Calculated properties

| Formula | Functional | Remark | Result |
|---|---|---|---|
| one Cr atom on free-standing monolayer 1H-WSe2 with two neighbouring Se vacancies in the upper face | r2SCAN+rVV10 | not checked against measurements; assumes that the spin changes freely | top-to-bottom penetration barrier (E$_{b}$) from the as-landed adsorbed state 3.01 eV; crossing barrier from the lower face to the upper face, with the landed adatom as initial state 1.43 eV |
| single Zn adatom on suspended graphene with a Stone–Wales (55-77) defect | r2SCAN+rVV10 | not checked against measurements | activation energy for penetration of the sheet from the site where it lands 5.70 eV |
| Pd adatom on a free-standing 1H-MoSe$_{2}$ monolayer containing a single top-layer Se vacancy | RPBE on r2SCAN+rVV10 geometries | not checked against measurements | top-to-bottom penetration barrier (E$_{b}$) from the as-landed adsorbed state 4.95 eV; crossing barrier from the lower face to the upper face, with the landed adatom as initial state 3.04 eV |
| Zn/1T-PtSe$_{2}$ monolayer with one upper-face Se monovacancy (one Zn atom, no substrate) | rev-vdW-DF2 on r2SCAN+rVV10 geometries | not checked against measurements; assumes that the spin changes freely | top-to-bottom penetration barrier (E$_{b}$) from the as-landed adsorbed state 1.44 eV; crossing barrier from the lower face to the upper face, with the landed adatom as initial state 0.76 eV |
| single In atom on freestanding 1H-MoS$_{2}$ monolayer with an S divacancy formed by removing the top and bottom S atoms of one column | RPBE on r2SCAN+rVV10 geometries | not checked against measurements | activation energy for penetration of the sheet from the site where it lands 4.92 eV |
| one Co atom on a free-standing graphene membrane with a F-terminated nanopore made by removing one six-membered ring, with 6 rim atoms bearing one F each | RPBE on r2SCAN+rVV10 geometries | not checked against measurements; a trap on the path costs more to leave | activation energy for penetration of the sheet from the site where it lands 0.82 eV |
| one indium atom on free-standing monolayer 1H-MoSe$_{2}$ with a vacancy of one molybdenum and three of its selenium neighbours (cut from the upper face) | r2SCAN+rVV10 | not checked against measurements; leaving the opening costs more | top-to-bottom penetration barrier (E$_{b}$) from the as-landed adsorbed state 0.30 eV; crossing barrier from the lower face to the upper face, with the landed adatom as initial state 0.23 eV; ΔE‡ for passage through the sheet from the most stable site 0.45 eV |
| one Ta atom on free-standing monolayer h-BN with a four-atom hole (one N and its three neighbours) whose 6 rim atoms are replaced by O | r2SCAN+rVV10 | not checked against measurements | activation energy for penetration of the sheet from the site where it lands 0.58 eV; ΔE‡ for passage through the sheet from the most stable site 0.72 eV |
| single zinc adatom on suspended monolayer GaS without defects | RPBE on r2SCAN+rVV10 geometries | not checked against measurements | activation energy for penetration of the sheet from the site where it lands 2.56 eV |
| one Bi atom on free-standing monolayer h-BN with a single B vacancy whose 3 rim atoms are replaced by O | r2SCAN+rVV10 | not checked against measurements; assumes that the spin changes freely | activation energy for penetration of the sheet from the site where it lands 6.15 eV |
| one Ta atom on free-standing monolayer 1T-SnS2 with one S vacancy in the upper face | r2SCAN+rVV10 | not checked against measurements; may not be converged; a trap on the path costs more to leave | top-to-bottom penetration barrier (E$_{b}$) from the as-landed adsorbed state 0.33 eV; crossing barrier from the lower face to the upper face, with the landed adatom as initial state 2.82 eV |
| one S atom on pristine 2D SiO$_{2}$ (freestanding hexagonal bilayer) | RPBE-D3(0) on r2SCAN+rVV10 geometries | r2SCAN+rVV10 missed the one such barrier measured; the atom probably desorbs more easily than it passes; partly strain, at r2SCAN+rVV10's lattice constant | barrier to cross the sheet from the site where it first adsorbs 0.99 eV; barrier to pass through the sheet from its deepest site 0.90 eV |